DFT results

| Crystal | Space group | Case | Functional | Remark | Result |
|---|---|---|---|---|---|
| Ti₂Ta₂Zn (100) surface | Fmmm | slab thickness = 3.5 Å | r2SCAN+SOC | doubtful | DOS within ~0.2 eV of EF 1.299 states/eV per atom |
| CuSnBiSe₃ | P2₁/m | - | DFT-PBEsol | - | volume per atom 24.7 Å^3/atom |
| TaCr₃Al₂C₂ | P3m1 | neutral Vac_C center (next to 3 Cr and 3 Ta), 32-atom supercell, referenced to the pure elements | DFT (r2SCAN) | - | defect formation enthalpy ΔHf 1.43 eV |
| cubic Sc₃In | - | neutral Vac_In center, supercell of 32 atoms | rev-vdW-DF2 | - | DOS within ~0.4 eV of EF 1.568 states/eV per atom |
| Zr₂NiS₄ | Cm | neutral Zr_Ni center, 35-atom supercell, referenced to the pure elements | WC | doubtful: it includes the strain energy of another functional's geometry | defect formation enthalpy ΔHf -0.32 eV |
| Hf₆VAs₂ (101̄0) surface | P6̄2m | slab thickness = 19.1 Å | HISS | - | work function Φ 3.53 eV |
| SrFeO₆I | P312 | - | r2SCAN+rVV10 | not the ground state; doubtful: it includes the strain energy of another functional's geometry | formation energy per atom -1.58 eV atom⁻¹ |
| Na₄MgSi₂Se₆ | C2 | neutral Se_Na center (site 1 of 4), supercell of 26 atoms | rSCAN | - | cell spin magnetic moment 1 μ_B; max. atomic spin moment ms 0.403 μ_B |